First-principles data

Task: estimate the PBE+D3(BJ) result for orthorhombic MgZn₂Te₃ (space group #44).
Answer: computed largest E_g near the Fermi energy 1.717 eV and computed HOMO-LUMO gap 1.717 eV